Simulation summary

When F6GeSr (Fm-3m) (+2.4% biaxial strain in the (111) plane) is calculated with r²SCAN, the volume is 18.7 Å³ per atom. When CeGe3Ni (Fmm2) is calculated with HSE (remark: doubtful), the volume is 18.4 Å³ per atom. We ran MACE-MPA-0 (machine-learned potential) on PbSe4Sn3 (Cmmm) and found that its volume is 28.3 Å³ per atom. We ran HSE12s on HgInPTe (R3m) and found that its volume is 29.9 Å³ per atom. When LaNiGe2Sn (I4mm) is calculated with PET-OMat-S (machine-learned potential), the volume is 20.9 Å³ per atom. When ordered Hg0.5Zn0.5S (Pmn21) is calculated with r²SCAN, the volume is 22.5 Å³ per atom. We ran BLYP on Cl2F4GaTl (C2/m) and found that its volume is 18.8 Å³ per atom. When MgPbSn2Te4 (P2/m) (+1.5% biaxial strain in the (001) plane) is calculated with PET-MAD-S 1.6 (machine-learned potential), the volume is 32.2 Å³ per atom. When B2CaGeO6 (R-3) is calculated with MACE-MPA-0 (machine-learned potential), the volume is 10.3 Å³ per atom. When CsH4TlZn (I4mm) is calculated with PET-MAD-S 1.6 (machine-learned potential), the volume is 16.7 Å³ per atom. We ran GGA-PBEsol on CaAl2Si2-type As2BaCd2 (P-3m1) (at 1 GPa) and found that its volume is 26.2 Å³ per atom. We ran LDA on AgCu3Pd2 (P4/mmm) and found that its volume is 12.9 Å³ per atom.